Computed values

| Formula | Space group | Case | Functional | Remark | net magnetization [μB/atom] |
|---|---|---|---|---|---|
| Fe3CoPt4 | #123 | (110) slab, 9.5 Å film | WC | - | 1.6 |
| AgSnCrSe3 | #63 | - | vdW-DF2 | - | 0.5 |
| RuNi2Cu | #160 | - | DFT (PBEsol) | doubtful | 0.1 |
| CrZn4 | - | film with its surfaces parallel to the (110) planes, about 13 Å thick ({210} on the underlying cubic axes), with Cd for the outermost Zn | hybrid DFT (HSE06) | - | 0.8 |
| MnCoTe2 | #115 | free-standing 2D crystal, 2 layers | rVV10 | doubtful | 0.5 |
| UPtIn | #189 | (10-10) slab, 18.9 Å film | DFT (PBEsol) | - | 0.8 |
| Ni8Al | I4/mmm | (001) surface, 7.0 Å film | DFT (PBEsol) | - | 0.4 |
| VIrAl2 | Fm-3m | - | DFT (PBEsol) | - | 0.7 |
| manganese (Mn) | #166 | (10-11) slab, 10.6 Å film | DFT (PBEsol) | doubtful | 0.1 |
| NiCu3 | #187 | (11-20) slab, 3.7 Å film | DFT-LDA | - | 0.1 |
| MgY2CrB | P4/mmm | - | SCAN+rVV10 | - | 0.6 |
| VMnFeAl | #216 | (110) slab, 8.0 Å film | rev-vdW-DF2 | doubtful | 0.5 |
| barium manganese fluoride (BaMnF4) | #36 | - | hybrid DFT (HSE06) | not the ground state | 0.8 |
| YVO3 | #62 | (001) slab, 10.4 Å film | hybrid DFT (HSE06) | - | 0.4 |
| Pt4NiCu5 | - | (100) film, about 13 Å thick (on the ordered crystal's own axes) | DFT (PBEsol) | - | 0.1 |
| Fe2Ge | P-62m | - | DFT (PBEsol) | - | 1.4 |
| Mg4NiO5 | C2/m | (100) surface, 17.1 Å film | vdW-DF2 | - | 0.2 |
| Cs4RhO4 | #87 | (100) slab, 17.2 Å film | DFT (r2SCAN) | not the ground state | 0.3 |
| MnFe2F8 | #121 | - | DFT (PBEsol) | not the ground state | 1.3 |
| Ni4Ag5 | #139 | - | DFT (PBEsol) | - | 0.2 |
| RuCo2Ag | #156 | (11-20) slab, 6.6 Å film | hybrid DFT (HSE06) | - | 1.4 |
| GdCuGe | #194 | - | PBEsol+SOC | - | 2.3 |
| FePtNi | C2 | (100) surface, 8.5 Å film | vdW-DF-cx | - | 1.3 |
| Co2Pt3NiCuAu | #2 | - | hybrid DFT (HSE06) | - | 0.7 |